ωB97M-V/SMD//B3LYP-D4 with no outer waters and a literature proton hydration energy run on ionization of [W(OH)₂(H₂O)₄]²⁺ in water to H⁺ and the conjugate base [W(OH)₃(H₂O)₃]⁺ (remark: this method missed its lab check; the method's mean absolute error on like measurements is 4.1 log units) finished: pKa at 25 °C = -4.7, standard Gibbs energy of reaction at 25 °C = -26.6 kJ/mol
HSE06 on r2SCAN+rVV10 geometries run on Gd-doped wurtzite Al₀.₈₃Sc₀.₁₇N with Gd on 8.33% of cation sites, stress-free, single Al₃₆Sc₈Gd₄N₄₈ special quasirandom structure, collective polarization reversal through the hexagonal-BN-like intermediate (remark: 4f levels left out) finished: theoretical band gap (at the transition state) = 2.81 eV